Computed values

Al₃InP₄ in No. 215, hafnium atom occupying an aluminum lattice site, an ordered alloy
functional: DFT-HSE06
d_min(Hf–P), q = +1: 2.51 Å
hafnium displacement from the lattice site in the +1 charge state: 0.01 Å
d_min(Hf–P), q = 0: 2.53 Å
hafnium displacement from the lattice site in the 0 charge state: 0.01 Å